Calculated properties

Crystal	Space group	Method	Result
Y3Mg2CrS8	#166	r²SCAN	formation energy -1.90 eV per atom
ScNi4As2	P42/mnm	r²SCAN	shear modulus 66 GPa; Young's modulus 174 GPa